DFT results

Compound	Symmetry	Theory	Net magnetic moment [μB per atom]
Zn<sub>3</sub>SeS<sub>2</sub>	R3m	r2SCAN meta-GGA	0.00